DFT results

HSE06 on r2SCAN geometries predicts that a Zn atom (bonded to 3 O at 1.85 to 1.93 Å) in amorphous GaZnO_x (Ga/Zn = 2/1) (pristine structure from quench run 8) (remark: such values missed their lab check; a learned potential made the glass) has a quadrupole coupling C_Q of ⁶⁷Zn of 48.1 MHz.
rev-vdW-DF2 gives surface reaction SiH₃N(CH₃)₂* → N(CH₃)₂* + SiH₃* over Si-terminated tetragonal WSi₂(112) pre-covered by 9.6 adsorbed CO per square nanometre (supercell area of 1.24 nm²) (remark: this method missed its lab check on clean surfaces' barriers; the layer has a lower arrangement that the search missed; the surface itself rearranges; counts from the reactant's rearranged layer; the top may be too high, as its layer is in a higher form than the reactant's; the search may have missed a lower arrangement of the layer; may include a further rebuilding of the surface; the layer is metastable) an energy of the transition state relative to the gas-phase reactant of 0.74 eV.
RPBE//r2SCAN+rVV10 gives the reaction O-Mn(iPr-amd)* + H2S → O-Mn(SH)* + HiPr-amd (co-reactant's ligand exchange; following O-H* + Mn(iPr-amd)2 → O-Mn(iPr-amd)* + HiPr-amd; the grafted Mn is bonded to one O and one OH of the surface; iPr-amd = N,N'-diisopropylacetamidinato) on alpha-cristobalite SiO₂ (101) surface, single silanol coverage 4.9 /nm² (1.63 nm² supercell) (remark: not checked against measurements) an adsorption energy before reaction (negative if bound) of -0.11 eV, a reaction energy (from the separated reactants to the separated products) of -0.45 eV, a reaction energy (from the separated reactants to the separated products, at the best site found) of -0.57 eV, a reaction energy (from the separated reactants to the adsorbed products, before desorption) of -0.89 eV and a desorption energy of the gaseous product of 0.44 eV.
GGA-PBEsol predicts that a CaTiO₃–CaZrO₃ perovskite superlattice with (111) orientation (1/1 cation-layer stacking, stress-free P21/c structure, apc ≤ bpc ≤ cpc, monodomain, fixed strain, T = 0 K) (remark: the same calculation in r2SCAN+rVV10 missed its lab check; r2SCAN+rVV10 overestimates undoped CaTiO3's permittivity) has a mean static permittivity of 62.7, a static permittivity normal to the layers of 61.4, a static permittivity along a of 70.9, a static permittivity along b of 58.7 and a static permittivity along c of 58.7.
ωB97X-D3(BJ) gives the transition state of the gas-phase protolysis AlH(CH3)2 + PH3 → AlH(CH3)(PH2) + CH4 (singlet path) a magnitude of the imaginary frequency of 1304 cm-1, a Al-H distance (additional bond between the two reactants) of 1.71 Å, a Al-H Mayer bond order (additional bond between the two reactants) of 0.24 and a total Hirshfeld charge on the first reactant's atoms of -0.01 e.
GGA-PBEsol predicts that polar Pca2₁ ZrO₂ containing Gd on 12.5% of cation sites together with compensating O-site vacancies on 3.12% of O sites ((001) growth plane, +2% biaxial strain, disorder represented by a single quasi-random Zr₂₈Gd₄O₆₂ supercell) (remark: not checked against measurements; a more distorted form of the stress-free polar phase is lower) has a lattice constant a of 5.384 Å, a lattice constant b of 5.201 Å and a lattice constant c of 5.086 Å.
r2SCAN on HSE06 geometries gives the (Ti_Hf–N_O) defect complex in HfO₂ (hafnium(IV) oxide) (No. 29) (charge 0, spin 1/2, on the O site with 3 Hf at a mean 2.10 Å, about C1 symmetry, nucleus: N with 1 Ti at 1.94 Å and 2 Hf at 2.26 Å, part of the defect and with the most spin) (remark: this charge is never the stable one; the electron may be partly the host's own) a quadrupole coupling eQVzz/h of ¹⁴N of 5.38 MHz and a net spin on the atom (in its Voronoi cell) of 0.824 electrons.
rev-vdW-DF2 predicts that the reaction CH3OH* → CH3O* + H* on Ru(10-15) precovered with 1.8 PhEt per nm² (1.69 nm² cell, PhEt: ethylbenzene) (remark: not checked against measurements) has a reaction energy (each species adsorbed separately) of -1.07 eV.
r2SCAN meta-GGA predicts that an O atom (bonded to 2 Ga and 2 Zn; 3.16 Å from the defect) at an O vacancy holding two H (charge +2; as one H on metal and a hydroxyl; the missing O was bonded to 2 Ga and 1 Zn; nearest metals Ga at 1.5 Å, Zn at 2.4 Å, Ga at 2.5 Å, Zn at 3.1 Å and Zn at 3.3 Å) in amorphous GaZnO_x (Ga/Zn = 1/1) (remark: not checked against measurements; a learned potential made the glass; without the cell's charged background, about 0.2 eV higher per unit of positive charge; with the core hole its sign may differ) has an initial-state O 1s binding-energy shift (relative to its element's mean in the defect-free film) of 0.53 eV and an initial-state O 1s binding-energy shift (relative to the same atom without the defect) of 0.67 eV.
r2SCAN meta-GGA gives cleavage fracture on (111) planes in CdSe (cadmium(II) selenide) (No. 216) (complementary Cd- and Se-terminated surfaces, initial interplanar distance 2.65 Å at the cleavage plane) a density of broken bonds of 6.1 per nm² and a longitudinal elastic stiffness along the plane's normal of 82 GPa.
r2SCAN-D4/SMD//B3LYP-D4 gives Ga-P bond oxidation in an aqueous medium with H₂O₂ as the oxidizing agent (GaP represented by a Ga(OH)₂(H₂O)-PH₂ cluster) (microsolvated by 3 additional H2O, c(etchant) = 1 mol/L, oxidation in multiple steps) (remark: this method missed its lab check; the metal has fewer neighbors than in many solids, so may react far more easily than its film; the metal may hold too few waters; ωB97M-V's barriers on metals are below measured ones) a log10 of the Eyring rate per bond in s⁻¹ (25 °C, 1 mol/L of etchant) of 1.7.
HSE06 at r2SCAN's lattice gives the (V_Zn–N_O) defect complex in B4 zinc monoxide (charge +1, C1 symmetry, local vibrational mode: the 2nd highest of 3, in a phonon gap) (remark: its lab check passed, but had no case like this; the defect's name may not fit its relaxed structure) a harmonic wavenumber of 336 cm-1.